| Compound | System | Theory | Remark | Isotropic ²⁷Al hyperfine coupling a [MHz] | Axial ²⁷Al hyperfine coupling b (A∥ = a + 2b) [MHz] |
|---|---|---|---|---|---|
| 2H-aluminium nitride | germanium–vacancy complex (Ge_Al–V_Al), charge -1, spin 1/2, about Cs symmetry, nucleus: Al with 4 N at 1.89 to 1.91 Å, 2.79 Å from the atom with the most spin | r2SCAN on HSE06 geometries | the isotropic part lacks core polarization | 2.96 | 0.32 |